formula  system  theory  remark  bond dissociation energy at 0 K [eV]
gas-phase H$_3$PO$_3$ fragmenting into PO(OH)$_2$ and atomic hydrogen  parent molecule: phosphonic acid  r²SCAN-D4//ωB97X-D3(BJ)  not checked against measurements  3.70
gas-phase SiHFClI fragmenting into SiFClI and atomic hydrogen  -  PBE0-D3(BJ)//ωB97X-D3(BJ)  not checked against measurements  3.65
gas-phase CH$_2$Cl$_2$ fragmenting into CHCl$_2$ and atomic hydrogen  -  CCSD(T)//ωB97X-D3(BJ)  not checked against measurements  4.07
gas-phase GeF$_3$ fragmenting into GeF$_2$ and atomic fluorine  -  CCSD(T)//ωB97X-D3(BJ)  not checked against measurements  2.86